DFT results

Q: What does PBEsol ΔSCF on r²SCAN geometries give for a Ti atom (bonded to 1 F at 1.92 Å and 5 N at 2.08 to 2.17 Å; bonded to the added F; in the electrode's outer plane) at F on O's site (1.9 Å into the amorphous HfO2 from the electrode's outer plane) in a stack of sandwich of non-crystalline HfO2 between TiN(001) slabs (oxygen content raised by 5.2 atoms per nm²) (remark: atoms' shifts narrowly missed their lab check; one small model of the interface; the stack has a lower, rebuilt form)?
A: The XPS binding-energy shift of Ti 2p from the same atom's defect-free value is 0.05 eV, the initial-state Ti 2p binding energy shift relative to the same atom in the defect-free structure is 0.55 eV and the final-state (screening) contribution to the Ti 2p binding energy shift relative to the same atom in the defect-free structure is -0.50 eV.